* tetragonal intermetallic PdCu2Zn [#119]: r2SCAN field gradient Vzz (Pd) 2.34 ×10²¹ V/m², field gradient's asymmetry (Pd) 0.00, quadrupole coupling size (Pd) 37.3 MHz, highest NQR line (Pd) 11.2 MHz, field gradient Vzz (Zn) -1.65 ×10²¹ V/m², field gradient's asymmetry (Zn) 0.00
* Rb2Li2ZrSe4 [C2/m]: r2SCAN+rVV10 field gradient Vzz (Rb) -3.20 ×10²¹ V/m², field gradient's asymmetry (Rb) 0.19, quadrupole coupling size (Rb) 10.3 MHz, highest NQR line (Rb) 5.19 MHz, field gradient Vzz (Li) -0.033 ×10²¹ V/m², field gradient's asymmetry (Li) 0.52
* orthorhombic lanthanum manganese rhodium silicide La2MnRhSi4 [#38]: r2SCAN field gradient Vzz (Mn) -1.27 ×10²¹ V/m², field gradient's asymmetry (Mn) 0.19, quadrupole coupling size (Mn) 10.1 MHz, highest NQR line (Mn) 3.01 MHz, field gradient Vzz (Rh) 1.44 ×10²¹ V/m², field gradient's asymmetry (Rh) 0.49
* tetragonal potassium actinium tin oxide KAcSnO4 [#107]: r2SCAN field gradient Vzz (Sn) -8.16 ×10²¹ V/m², field gradient's asymmetry (Sn) 0.00
* Fe2Ge [P-3m1]: r2SCAN field gradient Vzz (Ge) 3.76 ×10²¹ V/m², field gradient's asymmetry (Ge) 0.00, quadrupole coupling size (Ge) 17.8 MHz, highest NQR line (Ge) 2.97 MHz
* monoclinic Ca2Mn2P2N [#12]: r2SCAN field gradient Vzz (Ca) 1.41 ×10²¹ V/m², field gradient's asymmetry (Ca) 0.54, quadrupole coupling size (Ca) 1.39 MHz, highest NQR line (Ca) 0.288 MHz, field gradient Vzz (Mn) -4.80 ×10²¹ V/m², field gradient's asymmetry (Mn) 0.71
* Ag2Au8Al3 [Cmmm]: r2SCAN field gradient Vzz (Ag) -6.23 ×10²¹ V/m², field gradient's asymmetry (Ag) 0.23
* Tl2IrBr2F4 [C2/m]: r2SCAN+rVV10 field gradient Vzz (F) 16.5 ×10²¹ V/m², field gradient's asymmetry (F) 0.45
* monoclinic Sr2TiO(AsO4)2 [#9]: r2SCAN field gradient Vzz (Ti) -7.80 ×10²¹ V/m², field gradient's asymmetry (Ti) 0.07, quadrupole coupling size (Ti) 46.6 MHz, highest NQR line (Ti) 9.97 MHz
* orthorhombic hafnium niobium boride Hf3NbB4 [#38]: r2SCAN field gradient Vzz (Nb) -7.33 ×10²¹ V/m², field gradient's asymmetry (Nb) 0.27, quadrupole coupling size (Nb) 56.7 MHz, highest NQR line (Nb) 9.39 MHz
* Ir3ZnB2 [Pmma]: r2SCAN field gradient Vzz (Zn) -1.86 ×10²¹ V/m², field gradient's asymmetry (Zn) 0.11, quadrupole coupling size (Zn) 5.48 MHz, highest NQR line (Zn) 1.64 MHz
* orthorhombic magnesium hafnium oxide MgHf2O5 [#63]: r2SCAN field gradient Vzz (Mg) 0.96 ×10²¹ V/m², field gradient's asymmetry (Mg) 0.24, quadrupole coupling size (Mg) 4.64 MHz, highest NQR line (Mg) 1.38 MHz, field gradient Vzz (Hf) -9.52 ×10²¹ V/m², field gradient's asymmetry (Hf) 0.66
* monoclinic actinium tin bromide Ac2SnBr8 [#12]: r2SCAN+rVV10 field gradient Vzz (Ac) -14.3 ×10²¹ V/m², field gradient's asymmetry (Ac) 0.72, field gradient Vzz (Sn) 5.55 ×10²¹ V/m², field gradient's asymmetry (Sn) 0.39
* orthorhombic intermetallic Y2Zn3Ga [#25]: r2SCAN field gradient Vzz (Ga) 7.28 ×10²¹ V/m², field gradient's asymmetry (Ga) 0.07, quadrupole coupling size (Ga) 30.1 MHz, highest NQR line (Ga) 15.1 MHz
* orthorhombic lithium cerium europium selenide LiCeEuSe3 [#63]: r2SCAN+rVV10 field gradient Vzz (Li) 0.033 ×10²¹ V/m², field gradient's asymmetry (Li) 0.66, quadrupole coupling size (Li) 0.032 MHz, highest NQR line (Li) 0.017 MHz, field gradient Vzz (Eu) -8.00 ×10²¹ V/m², field gradient's asymmetry (Eu) 0.52
* rhombohedral cesium scandium zirconium sulfide Cs3Sc3ZrS8 [#166]: r2SCAN+rVV10 field gradient Vzz (Cs) -18.1 ×10²¹ V/m², field gradient's asymmetry (Cs) 0.49, quadrupole coupling size (Cs) 1.50 MHz, highest NQR line (Cs) 0.314 MHz, field gradient Vzz (Sc) -0.65 ×10²¹ V/m², field gradient's asymmetry (Sc) 0.44
* Ba2NiAuAs2 [P-6m2]: r2SCAN+rVV10 field gradient Vzz (Ba) -6.94 ×10²¹ V/m², field gradient's asymmetry (Ba) 0.00, quadrupole coupling size (Ba) 39.6 MHz, highest NQR line (Ba) 19.8 MHz
* hexagonal zirconium indium antimonide Zr10In3Sb3 [#189]: r2SCAN field gradient Vzz (In) 10.3 ×10²¹ V/m², field gradient's asymmetry (In) 0.72, quadrupole coupling size (In) 193 MHz, highest NQR line (In) 30.7 MHz, field gradient Vzz (Sb) -9.65 ×10²¹ V/m², field gradient's asymmetry (Sb) 0.93
* tetragonal intermetallic Cr4GaAl [#123]: r2SCAN field gradient Vzz (Ga) -2.20 ×10²¹ V/m², field gradient's asymmetry (Ga) 0.00, quadrupole coupling size (Ga) 9.08 MHz, highest NQR line (Ga) 4.54 MHz, field gradient Vzz (Al) -0.42 ×10²¹ V/m², field gradient's asymmetry (Al) 0.00
* triclinic KAg(SO4)2 [#2]: r2SCAN field gradient Vzz (S) -3.95 ×10²¹ V/m², field gradient's asymmetry (S) 0.80, quadrupole coupling size (S) 6.63 MHz, highest NQR line (S) 3.66 MHz
* rhombohedral chromium manganese cobalt germanide CrMn4Co10Ge5 [#166]: r2SCAN field gradient Vzz (Cr) -0.76 ×10²¹ V/m², field gradient's asymmetry (Cr) 0.00, quadrupole coupling size (Cr) 2.74 MHz, highest NQR line (Cr) 1.37 MHz
* hexagonal intermetallic ScCu2Zn [#194]: r2SCAN field gradient Vzz (Sc) -1.82 ×10²¹ V/m², field gradient's asymmetry (Sc) 0.00, quadrupole coupling size (Sc) 9.66 MHz, highest NQR line (Sc) 2.07 MHz, field gradient Vzz (Cu) -0.50 ×10²¹ V/m², field gradient's asymmetry (Cu) 0.00
* CaCrGe2O6 [P21/c]: r2SCAN+U field gradient Vzz (Ca) -3.42 ×10²¹ V/m², field gradient's asymmetry (Ca) 0.27, quadrupole coupling size (Ca) 3.38 MHz, highest NQR line (Ca) 0.718 MHz, field gradient Vzz (Cr) -2.66 ×10²¹ V/m², field gradient's asymmetry (Cr) 0.18
* BaPtIn3 [P4/nmm]: r2SCAN field gradient Vzz (Ba) 3.95 ×10²¹ V/m², field gradient's asymmetry (Ba) 0.00, quadrupole coupling size (Ba) 22.5 MHz, highest NQR line (Ba) 11.3 MHz